DFT results

Within DFT (PBE), Li2AuBi (space group F-43m) is found to have a theoretical band gap of 0.0 eV.